At the harmonic transition-state theory on RPBE//rev-vdW-DF2 level, the reaction Ti(CH3CH(CH3)O)4* → Ti(CH3CH(CH3)O)3(CH3C(CH3)O)* + H* on Si-terminated C54-TiSi2(111) precovered with 4.4 I per nm² (slab cell with a surface area of 1.82 nm²) (remark: may be too fast, as any rise to the separated fragments isn't counted) shows a log10 of the reactive sticking coefficient at 300 °C, neglecting site blocking by the layer of -30.2.
According to harmonic transition-state theory on rev-vdW-DF2, HCHO(ads) → HCO(ads) + H(ads) on Mo(110) at a CH2CHCHCH2 precoverage of 1.8 nm⁻² (slab cell with a surface area of 1.12 nm²) (remark: this method missed its lab check on clean surfaces' barriers; the layer has a lower arrangement that the search missed; any barrier to entering the layer is left out) has a log10 of the reactive sticking coefficient at 300 °C, neglecting site blocking by the layer of 0.0.